First-principles data

Task: estimate the LDA result for Au2RhTa (space group P4/mmm).
Answer: ΔHf 0.0 eV/atom

Q: What does WC give for CInSc2 (space group R-3m)?
A: The ΔHf is -0.6 eV/atom.

Q: What does PBEsol give for AsPt2 (space group I4/mmm)?
A: The ΔHf is -0.2 eV/atom.

Q: What does PBEsol give for aluminium sulphide (space group Cc)?
A: The ΔHf is -1.1 eV/atom.
In experiments on Al2S3 (P61), the formation enthalpy is -724 kJ/mol (single crystal, 298 K).

Q: What does PET-OMat-S (machine-learned potential) give for FeMnZn4 (space group P4/mmm)?
A: The ΔHf is 0.0 eV/atom.

Q: What does PBEsol give for MnPd2 (space group Immm) (remark: not the ground state)?
A: The ΔHf is -0.1 eV/atom.

Task: estimate the HSE06 result for NbRh4Sn2V (space group Cmmm) (remark: not the ground state).
Answer: ΔHf -0.8 eV/atom

Task: estimate the RPA@r²SCAN result for SrLaAu2P2 (space group P-3m1).
Answer: ΔHf -1.0 eV/atom

Q: What does HSE06 give for RhRuAl2 (space group Fm-3m) (remark: doubtful: it includes the strain energy of another functional's geometry)?
A: The ΔHf is -1.2 eV/atom.

Task: estimate the PET-OMat-S (machine-learned potential) result for RuV4W (space group Cmmm).
Answer: ΔHf -0.2 eV/atom

Task: estimate the PBEsol result for C2Nb4PS (space group P-6m2) (remark: doubtful: two programs disagree under PBEsol).
Answer: ΔHf -0.9 eV/atom

Task: estimate the revTPSS result for Al3V2 (space group C2/m) (remark: doubtful: it includes the strain energy of another functional's geometry).
Answer: ΔHf -0.2 eV/atom